DFT results

With TASK, we obtain for W on Hf's site near the interface of amorphous HfO2 on monolayer WS2 (2.2 Å into the amorphous HfO2 from interface 1, at a site bonded to 7 O) (remark: one site in one model; shallow levels aren't counted; its depth differs with its charge) a charge state of lowest formation energy for E$_{F}$ from E$_{v}$ to E$_{c}$ of monolayer WS$_{2}$ of 2 e.